Computed values

With r2SCAN+D3(BJ)-ATM, we obtain for a KAuS3(0 0 1) slab [C2/c, no. 15] (13.8 Å film) an electron affinity of 3.01 eV.

Calculations on a Zr3Pt3ZnAl2(0 1 0) slab [Amm2, no. 38] (12.2 Å film) with hybrid DFT (HSE06) yield a density of states within about 0.2 eV of the Fermi energy of 0.466 states/eV per atom.

Calculations on the (101) surface of CeNiSb2 [P4/nmm] (11.8 Å film) with DFT (r2SCAN) (remark: doubtful: it includes the strain energy of another functional's geometry) yield a surface energy per unit area of 0.84 J/m2.

Calculations on a (110) thin film of TiTaMnIr (about 9 Å thick, with Co for the outermost Ir) with SCAN+rVV10 (remark: doubtful) yield a work function of 4.37 eV.

Calculations on Se_Ag (site 1 of 2) in Ag3PS4 [Pmn21, no. 31] (1 in 12) with DFT (r2SCAN) yield a ΔE_sub of 1.43 eV.

Calculations on neutral Al_Y in YSc2Al3N6 [P-3m1, no. 164] (48-atom cell, from the pure elements) with hybrid DFT (HSE06) (remark: doubtful: it includes the strain energy of another functional's geometry) yield a ΔE_f of 1.03 eV.

With hybrid DFT (HSE06), we obtain for a Pb4SnS4Se(0 1 0) slab [Imm2, no. 44] (11.8 Å film) an IP of 4.64 eV.

Calculations on a HfTaMn2(1 1 0) slab [P4/mmm, no. 123] (6.5 Å film) with DFT (LDA) yield a work function of 4.27 eV.

With SG4, we obtain for MgLa4Ag2Zn [C2/m] a density of states within about 0.4 eV of the Fermi energy of 1.104 states/eV per atom.

With hybrid DFT (HSE06), we obtain for a RuNi3Cu2(11-20) slab [P3m1, no. 156] (6.3 Å film) (remark: doubtful: it includes the strain energy of another functional's geometry) a surface energy per unit area of 1.69 J/m2.

With MACE-MPA-0 (machine-learned potential), we obtain for Sn7C [P-43m] a cell volume per atom of 29.4 Å³ per atom.

Calculations on neutral Ag_Ni in NiAgAl3 [P3m1, no. 156] (45-atom cell) with r2SCAN+rVV10 yield a density of states within about 0.4 eV of the Fermi energy of 0.212 states/eV per atom.